Simulation summary

## Sb, film, in (11-20) orientation,, about 11 Å thick, with Ge for the outermost Sb
HSEsol results
remark: doubtful: this k-mesh is coarse for a metal
work function: 4.45 eV

## CMo2N4SiTa4 (Imm2, No. 44)
PET-OMat-S (machine-learned potential) results
volume: 12.4 Å³ per atom

## AlAsInSb (R3m, No. 160), Se-for-As substitution, 1 in 7
PBEsol results
lattice constant a: 4.328 Å
lattice constant c: 21.32 Å
mean distance from the doped site to its 4 nearest neighbours: 2.703 Å
change in volume per atom: 0.962 %

## O4SiSn (Cmmm, No. 65), (010) slab, 6.5 Å film
HSE06@PBE results
calculated band gap: 3.15 eV

## GaIn4P5 (R3m, No. 160)
HSE06 results
calculated band gap: 1.14 eV
observed: Ga0.2In0.8P (alloy, F-43m): band gap 1.54 eV (single crystal, 300 K, direct, absorption)

## BiNaTe2 (R-3m, No. 166), (11-20) slab, 4.5 Å film
HSE06@PBE results
ionization potential: 5.23 eV

## CdPbSeTe (P3m1), (11-20) surface, 11.6 Å film
PBE results
calculated smallest direct gap: 1.425 eV

## massicot (OPb), two-dimensional crystal, 1 layer
revPBE+D3(BJ) results
mean electron mass: 0.36 electron masses